An O atom (bonded to 1 Ga and 3 Zn; 2.67 Å from the defect) at an O vacancy holding one H (charge -1; as H on metal; the missing O was bonded to 1 In, 1 Ga and 1 Zn; nearest metals Ga at 1.8 Å, Zn at 2.1 Å, In at 2.6 Å, Zn at 2.7 Å and Zn at 3.3 Å) in amorphous InGaZnO4 was studied in r2SCAN meta-GGA (remark: not checked against measurements; a learned potential made the glass; it may ionize in a larger cell; metals trap two of the electrons, and in HSE06 such forms are almost never as stable as charge +1; includes a lasting rearrangement of the glass; without the cell's charged background, about 0.2 eV higher per unit of positive charge; with the core hole its sign may differ), where its ΔEB(O 1s, initial state) with respect to the pristine-film O average equals 0.38 eV and its O 1s binding energy shift in the initial-state approximation, relative to the same atom without the defect equals 0.21 eV.